DFT results

| formula | system | method | Bader charge of the reacting O atom at the transition state [e] | Bader charge of the reacting H atom at the transition state [e] | Bader charge of the reacting Si atom at the transition state [e] | Bader charge of the reacting N atom at the transition state [e] |
|---|---|---|---|---|---|---|
| α-cristobalite SiO2(101) with 4.9 Q3 silanols (single Si-OH) per nm² | reaction O-H* + SiH3(NiPr2) → O-SiH3* + HNiPr2 (first ligand exchange), periodic surface cell, 1.63 nm² | r2SCAN+rVV10 | -1.59 | 0.49 | 2.88 | -1.34 |